[BEEF-vdW] trigonal Rh4S3OCl4 (P3m1, trigonal) (remark: doubtful: it relaxed to a cell whose proportions differ from the given one's by over 8%): me* = 3.15 m_e
[r²SCAN] orthorhombic BaSr3Pt4Ni4 (Pmm2, orthorhombic): formation energy = -0.47 eV/atom
[r2SCANh] Ca4Si2SeS7 (Pm): calculated band-gap energy = 3.93 eV
[r2SCANh] Sc2YAlN4 (P3m1), on the lattice of Sc2InAlN4: calculated minimum direct energy gap = 4.014 eV